{"formula": "ScAl", "sg": "Pm-3m", "case": "Y on Al's site", "xc": "optB86b-vdW on r2SCAN geometries", "remark": "not checked against measurements", "dissolution energy of Y with elemental bulk Y and Al as reference states [eV]": 1.65}
{"formula": "NiSi2", "sg": "Fm-3m", "case": "Li on Si's site", "xc": "RPBE on r2SCAN geometries", "remark": "not checked against measurements; may not be converged with the cell's size", "dissolution energy of Li with elemental bulk Li and Si as reference states [eV]": -0.78}